formula & space group & case & measured & functional & remark & result \\
\hline
orthorhombic IrTiGe(001) surface & Pnma & d$_{slab}$ = 3.7 Å & - & DFT-r2SCAN & - & density of states N(E) averaged over approximately E$_F$ ± 0.2 eV 0.696 states/eV per atom \\
TaNb2W8 & C2/m & (110) surface, 9.3 Å film & - & DFT-r2SCAN & - & calculated energy band gap 0.00 eV \\
Al4PAs3 & Pm & neutral Al vacancy (site 3 of 4), 32-atom cell & - & rVV10 & doubtful: the moment doesn't fit the electron count, so bands are partly filled on this k-mesh & total magnetization of the cell 1.671 μ_B; largest local magnetic moment (spin contribution) 0.192 μ_B \\
HfS3 & P21/m & Te substituting for Hf, 12.5% Te & undoped HfS3 (ZrSe3 type, P21/m): optical gap 2.8 eV (optical absorption) & HSE06+D3 & doubtful: the cells may differ in a second way, such as a distortion that only some of them made, so their differences needn't come from the stated change & calculated largest energy gap near the Fermi level 1.954 eV; calculated E$_{LUMO}$ − E$_{HOMO}$ 1.954 eV \\